We ran PBEsol on BaCdPt2Al (I-4m2) (remark: doubtful: it relaxed to a cell whose proportions differ from the given one's by over 8%) and found that its lowest optical phonon at the zone centre (negative if imaginary) is 63.52 cm⁻¹.
When Zn4S3Te (P3m1) is calculated with PET-OMAD-S (machine-learned potential), the lowest optical phonon at the zone centre (negative if imaginary) is 40.27 cm⁻¹, the mean lattice thermal conductivity at 300 K is 9.289 W/(m K), the lattice thermal conductivity across the c axis at 300 K is 10.55 W/(m K), the lattice thermal conductivity along the c axis at 300 K is 6.771 W/(m K) and the mean lattice thermal conductivity at 300 K with a single isotope of each element is 9.691 W/(m K).
We ran EAM (force field) on Pt4AgTiCu4 (Pmmm) (remark: doubtful: it relaxed to a cell whose proportions differ from the given one's by over 8%) and found that its lowest optical phonon at the zone centre (negative if imaginary) is 34.95 cm⁻¹.
When Ga2AlP2Sb (I-4m2) is calculated with PET-OMat-S (machine-learned potential), the lowest optical phonon at the zone centre (negative if imaginary) is 65.93 cm⁻¹, the mean lattice thermal conductivity at 300 K is 16.54 W/(m K), the lattice thermal conductivity across the c axis at 300 K is 19.24 W/(m K) and the mean lattice thermal conductivity at 300 K with a single isotope of each element is 16.79 W/(m K).